Computed values

r²SCAN+U predicts that AgZnFeF6 in No. 163 has a field gradient Vzz (Ag) of -0.35 ×10²¹ V/m², a field gradient's asymmetry (Ag) of 0.09, a field gradient Vzz (Zn) of 1.64 ×10²¹ V/m², a field gradient's asymmetry (Zn) of 0.00, a quadrupole coupling size (Zn) of 4.85 MHz and a highest NQR line (Zn) of 1.45 MHz.
r²SCAN predicts that Zr3Cu2Al4 in No. 12 has a field gradient Vzz (Cu) of 1.02 ×10²¹ V/m², a field gradient's asymmetry (Cu) of 0.19, a quadrupole coupling size (Cu) of 5.44 MHz and a highest NQR line (Cu) of 2.74 MHz.
r²SCAN+rVV10 predicts that W3MoSe8 in No. 187 has a field gradient Vzz (Mo) of -7.09 ×10²¹ V/m², a field gradient's asymmetry (Mo) of 0.00, a quadrupole coupling size (Mo) of 3.77 MHz and a highest NQR line (Mo) of 1.13 MHz.
r²SCAN predicts that ScCoIn2 in No. 63 has a field gradient Vzz (Sc) of 3.34 ×10²¹ V/m², a field gradient's asymmetry (Sc) of 0.17, a quadrupole coupling size (Sc) of 17.8 MHz, a highest NQR line (Sc) of 3.79 MHz, a field gradient Vzz (Co) of 4.66 ×10²¹ V/m² and a field gradient's asymmetry (Co) of 0.36.
r²SCAN+rVV10 predicts that C14H24N6O12S2Zn in No. 2 has a field gradient Vzz (Zn) of -1.01 ×10²¹ V/m², a field gradient's asymmetry (Zn) of 0.71, a quadrupole coupling size (Zn) of 2.98 MHz, a highest NQR line (Zn) of 0.829 MHz, a field gradient Vzz (S) of -21.1 ×10²¹ V/m² and a field gradient's asymmetry (S) of 0.45.
r²SCAN predicts that Sc7Al in No. 225 has a field gradient Vzz (Al) of 0.00 ×10²¹ V/m².
r²SCAN gives CaIrZnGa in No. 36 a field gradient Vzz (Ca) of -3.44 ×10²¹ V/m², a field gradient's asymmetry (Ca) of 0.86, a quadrupole coupling size (Ca) of 3.39 MHz, a highest NQR line (Ca) of 0.669 MHz, a field gradient Vzz (Zn) of 4.76 ×10²¹ V/m² and a field gradient's asymmetry (Zn) of 0.35.
r²SCAN predicts that NaGa4 in No. 139 has a field gradient Vzz (Na) of 0.24 ×10²¹ V/m², a field gradient's asymmetry (Na) of 0.00, a quadrupole coupling size (Na) of 0.604 MHz and a highest NQR line (Na) of 0.302 MHz.